DFT results

When gamma′-AlNi<sub>3</sub> in Pm-3m, no. 221 is calculated with DFT (PBE), the net magnetic moment is 0.2 μB/atom. In experiments on it, the saturation moment per atom is 0.0575 μB (L12).

We ran r2SCAN meta-GGA on Hf<sub>4</sub>Ni<sub>7</sub>Ge<sub>6</sub> in Im-3m, no. 229 (uniaxially strained by +1.6% along [001]) and found that its calculated band gap is 0.0 eV.